Simulation summary

According to r2SCAN+U, the calcium magnesium neptunium oxide CaMgNp₂O₈ (Cmmm) has a ⟨V_Bader⟩(Ca) of 11.4 Å3, a ⟨V_Bader⟩(Mg) of 5.0 Å3, a ⟨V_Bader⟩(Np) of 14.4 Å3 and a ⟨V_Bader⟩(O) of 14.5 Å3.
According to r2SCAN+U, NaCaMgCrSi4O12 (C2) has a ⟨V_Bader⟩(Na) of 7.9 Å3, a ⟨V_Bader⟩(Ca) of 11.4 Å3, a ⟨V_Bader⟩(Mg) of 4.5 Å3, a ⟨V_Bader⟩(Cr) of 7.8 Å3, a ⟨V_Bader⟩(Si) of 2.8 Å3 and a ⟨V_Bader⟩(O) of 14.3 Å3.
According to r2SCAN+U, the magnesium chromium tungsten oxide Mg₂CrWO₆ (P1) has a ⟨V_Bader⟩(Mg) of 4.7 Å3, a ⟨V_Bader⟩(Cr) of 7.8 Å3, a ⟨V_Bader⟩(W) of 9.6 Å3 and a ⟨V_Bader⟩(O) of 12.8 Å3.
According to r2SCAN, the lanthanum rhodium palladium germanide La₃Rh₂Pd₂Ge₄ (Immm) has a ⟨V_Bader⟩(La) of 21.8 Å3, a ⟨V_Bader⟩(Rh) of 23.7 Å3, a ⟨V_Bader⟩(Pd) of 19.4 Å3 and a ⟨V_Bader⟩(Ge) of 19.8 Å3.
According to r2SCAN, the barium indium fluoride BaInF₆ (P2/c) has a ⟨V_Bader⟩(Ba) of 23.5 Å3, a ⟨V_Bader⟩(In) of 11.7 Å3 and a ⟨V_Bader⟩(F) of 14.6 Å3.
According to r2SCAN, PtAl (C2/m) has a ⟨V_Bader⟩(Pt) of 24.0 Å3 and a ⟨V_Bader⟩(Al) of 5.2 Å3.
According to r2SCAN, the niobium iridium gallium antimonide Nb₂Ir₂GaSb (I4̄2d) has a ⟨V_Bader⟩(Nb) of 14.6 Å3, a ⟨V_Bader⟩(Ir) of 23.9 Å3, a ⟨V_Bader⟩(Ga) of 15.3 Å3 and a ⟨V_Bader⟩(Sb) of 21.4 Å3.
According to r2SCAN, intermetallic TaZn (P4/mmm) has a ⟨V_Bader⟩(Ta) of 17.0 Å3 and a ⟨V_Bader⟩(Zn) of 14.9 Å3.
At the r2SCAN level, Ca2ZnGa3 (Fmmm) shows a ⟨V_Bader⟩(Ca) of 14.2 Å3, a ⟨V_Bader⟩(Zn) of 22.4 Å3 and a ⟨V_Bader⟩(Ga) of 26.0 Å3.
At the r2SCAN level, the zirconium iron boride ZrFe₄B₂ (P4₂/mnm) shows a ⟨V_Bader⟩(Zr) of 12.6 Å3, a ⟨V_Bader⟩(Fe) of 11.0 Å3 and a ⟨V_Bader⟩(B) of 10.3 Å3.
At the r2SCAN level, intermetallic Mg₃PdCu₂In₃ (P6̄2m) shows a ⟨V_Bader⟩(Mg) of 6.2 Å3, a ⟨V_Bader⟩(Pd) of 28.8 Å3, a ⟨V_Bader⟩(Cu) of 19.8 Å3 and a ⟨V_Bader⟩(In) of 25.5 Å3.
According to r2SCAN, NaVOF₄·H₂O (Pna2₁) has a ⟨V_Bader⟩(Na) of 8.1 Å3, a ⟨V_Bader⟩(V) of 6.3 Å3, a ⟨V_Bader⟩(O) of 17.0 Å3, a ⟨V_Bader⟩(H) of 2.3 Å3 and a ⟨V_Bader⟩(F) of 15.4 Å3.
At the r2SCAN level, AuCrS2 (R-3m) shows a ⟨V_Bader⟩(Au) of 25.6 Å3, a ⟨V_Bader⟩(Cr) of 9.6 Å3 and a ⟨V_Bader⟩(S) of 21.0 Å3.
According to r2SCAN, intermetallic ScZn₂Al (Cmcm) has a ⟨V_Bader⟩(Sc) of 11.5 Å3, a ⟨V_Bader⟩(Zn) of 18.8 Å3 and a ⟨V_Bader⟩(Al) of 16.4 Å3.
According to r2SCAN, RbTbO2 (R-3m) has a ⟨V_Bader⟩(Rb) of 23.1 Å3, a ⟨V_Bader⟩(Tb) of 14.4 Å3 and a ⟨V_Bader⟩(O) of 15.9 Å3.
At the r2SCAN level, intermetallic LaNi₅Cu₇ (Imm2) shows a ⟨V_Bader⟩(La) of 18.9 Å3, a ⟨V_Bader⟩(Ni) of 12.1 Å3 and a ⟨V_Bader⟩(Cu) of 12.3 Å3.
At the r2SCAN+rVV10 level, RbThSe₂Cl (P2₁/m) shows a ⟨V_Bader⟩(Rb) of 28.4 Å3, a ⟨V_Bader⟩(Th) of 22.0 Å3, a ⟨V_Bader⟩(Se) of 40.5 Å3 and a ⟨V_Bader⟩(Cl) of 37.1 Å3.
According to r2SCAN, the calcium gallium silicide Ca₃Ga₂Si₂ (Immm) has a ⟨V_Bader⟩(Ca) of 15.2 Å3, a ⟨V_Bader⟩(Ga) of 24.5 Å3 and a ⟨V_Bader⟩(Si) of 35.0 Å3.
At the r2SCAN level, intermetallic Zr₃Zn₃Al₂ (Cmcm) shows a ⟨V_Bader⟩(Zr) of 16.8 Å3, a ⟨V_Bader⟩(Zn) of 21.6 Å3 and a ⟨V_Bader⟩(Al) of 14.0 Å3.
According to r2SCAN+rVV10, K3PuP2S8 (P21/c) has a ⟨V_Bader⟩(K) of 21.8 Å3, a ⟨V_Bader⟩(Pu) of 20.1 Å3, a ⟨V_Bader⟩(P) of 9.7 Å3 and a ⟨V_Bader⟩(S) of 31.1 Å3.
At the r2SCAN level, ordered Ba₀.₀₅Sr₀.₇₅Ca₀.₂ (P4/mmm) shows a ⟨V_Bader⟩(Ba) of 52.0 Å3, a ⟨V_Bader⟩(Sr) of 48.2 Å3 and a ⟨V_Bader⟩(Ca) of 79.3 Å3.
According to r2SCAN, Ac2TlIn (Fm-3m) has a ⟨V_Bader⟩(Ac) of 30.7 Å3, a ⟨V_Bader⟩(Tl) of 38.8 Å3 and a ⟨V_Bader⟩(In) of 39.5 Å3.
At the r2SCAN level, La3Rh4Sn4 (I-43m) shows a ⟨V_Bader⟩(La) of 25.1 Å3, a ⟨V_Bader⟩(Rh) of 21.1 Å3 and a ⟨V_Bader⟩(Sn) of 25.4 Å3.
According to r2SCAN, the hafnium aluminum nitride Hf₂AlN (R3̄m) has a ⟨V_Bader⟩(Hf) of 14.4 Å3, a ⟨V_Bader⟩(Al) of 22.4 Å3 and a ⟨V_Bader⟩(N) of 11.6 Å3.
At the r2SCAN level, intermetallic Y₅AgGa₄ (P4/mmm) shows a ⟨V_Bader⟩(Y) of 17.2 Å3, a ⟨V_Bader⟩(Ag) of 29.4 Å3 and a ⟨V_Bader⟩(Ga) of 28.4 Å3.
According to r2SCAN, the titanium iridium silicide Ti₃Ir₂Si₃ (Cmcm) has a ⟨V_Bader⟩(Ti) of 10.6 Å3, a ⟨V_Bader⟩(Ir) of 22.3 Å3 and a ⟨V_Bader⟩(Si) of 14.1 Å3.
At the r2SCAN+rVV10 level, the strontium calcium indium nitride Sr₂CaInN (P4/mmm) shows a ⟨V_Bader⟩(Sr) of 21.0 Å3, a ⟨V_Bader⟩(Ca) of 16.0 Å3, a ⟨V_Bader⟩(In) of 56.5 Å3 and a ⟨V_Bader⟩(N) of 21.9 Å3.
According to r2SCAN+rVV10, the lanthanum cobalt sulfide La₂CoS (Cmcm) has a ⟨V_Bader⟩(La) of 25.2 Å3, a ⟨V_Bader⟩(Co) of 24.0 Å3 and a ⟨V_Bader⟩(S) of 27.9 Å3.
At the r2SCAN+U level, MnP₄O₁₂ (P2₁) shows a ⟨V_Bader⟩(Mn) of 6.5 Å3, a ⟨V_Bader⟩(P) of 2.9 Å3 and a ⟨V_Bader⟩(O) of 16.0 Å3.
At the r2SCAN+rVV10 level, YAuBi2 (P4/nmm) shows a ⟨V_Bader⟩(Y) of 16.8 Å3, a ⟨V_Bader⟩(Au) of 24.0 Å3 and a ⟨V_Bader⟩(Bi) of 30.9 Å3.
At the r2SCAN level, SrLaY2Co (P4/mmm) shows a ⟨V_Bader⟩(Sr) of 27.1 Å3, a ⟨V_Bader⟩(La) of 34.0 Å3, a ⟨V_Bader⟩(Y) of 33.3 Å3 and a ⟨V_Bader⟩(Co) of 39.4 Å3.
At the r2SCAN level, the cobalt gallium germanide CoGaGe₂ (Cmcm) shows a ⟨V_Bader⟩(Co) of 12.7 Å3, a ⟨V_Bader⟩(Ga) of 14.6 Å3 and a ⟨V_Bader⟩(Ge) of 16.1 Å3.